We ran SCAN on TaAs (I41md) and found that its formation energy is -0.58 eV per atom.
We ran SCAN on ZrNb5N6 (Cmmm) (remark: doubtful: it includes the strain energy of another functional's geometry) and found that its formation energy is -1.28 eV per atom.
We ran LDA on HfN (P63/mmc) (started as P63/mmc) (remark: doubtful: it includes the strain energy of another functional's geometry) and found that its formation energy is -2.23 eV per atom. Experimentally, HfN (NaCl type, Fm-3m) has a formation enthalpy of -369.4 kJ/mol.
We ran r2SCAN+D3(BJ) on WReS<sub>4</sub> (P2<sub>1</sub>/m, No. 11) and found that its formation energy is -0.71 eV per atom.
When SnSi<sub>7</sub>C<sub>8</sub> (P3m1, No. 156) is calculated with r2SCAN (remark: doubtful: it includes the strain energy of another functional's geometry), the formation energy is -0.14 eV per atom.
When wurtzite ZnTe is calculated with PBE, the formation energy is -0.46 eV per atom. As measured, ZnTe (F-43m) has a formation enthalpy of -0.609 eV/atom (298 K).
When InGaSe3 (R3c) is calculated with SevenNet-0 (machine-learned potential), the formation energy is -0.41 eV per atom.
When HfZrSi<sub>8</sub>C<sub>10</sub> (Cm, No. 8) is calculated with PET-OMat-S (machine-learned potential), the formation energy is -0.13 eV per atom.
When WTi<sub>3</sub>O<sub>8</sub> (Cm, No. 8) is calculated with r2SCAN, the formation energy is -2.96 eV per atom.
When Ti<sub>3</sub>Pd<sub>3</sub>GeSi<sub>2</sub> (P-62m, No. 189) is calculated with AM05, the formation energy is -0.84 eV per atom.
We ran PBE on TiWRuCu (P4mm, No. 99) and found that its formation energy is -0.09 eV per atom.
When Ga<sub>3</sub>AlPAs<sub>3</sub> (Pm, No. 6) is calculated with PBEsol, the formation energy is -0.36 eV per atom.